Task: estimate the DFT (r2SCAN) result for NiPd$_4$Pt$_8$Al in R-3m, No. 166.
Answer: crystallographic density D$_x$ 16.63 g/cc, energy relative to competing phases 43 meV per atom, cohesive energy 5.23 eV atom⁻¹ and DOS at E$_F$ 1.12 per eV per atom

Q: What does DFT (r2SCAN) give for TaNbO5 in Pnma?
A: The shear modulus is 42 GPa and the E is 112 GPa.

Q: What does r2SCAN+rVV10 give for Li3InTe3 in Cmc21?
A: The shear modulus is 7 GPa and the E is 20 GPa.

Q: What does r2SCAN+rVV10 give for KInSe in P6$_3$mc, No. 186?
A: The bulk modulus B is 22 GPa.

Task: estimate the DFT (r2SCAN) result for SrRhGe$_3$ (103) in I4mm, No. 107.
Answer: surface formation energy 1.01 J/m^2

Q: What does DFT (r2SCAN) give for Fe$_3$Co$_2$Si$_3$ in P6$_3$/mcm, No. 193?
A: The V/N is 11.1 Å³/atom.

Task: estimate the r2SCAN+rVV10 result for MgIn$_2$(P$_2$S$_6$)$_2$ in P2, No. 3.
Answer: energy relative to competing phases 14 meV per atom and cohesive energy 3.66 eV atom⁻¹

Task: estimate the r2SCAN+rVV10 result for SrBi$_2$Se$_4$ in Pnma, No. 62.
Answer: crystallographic density D$_x$ 6.68 g/cc, energy relative to competing phases 11 meV per atom and cohesive energy 3.52 eV atom⁻¹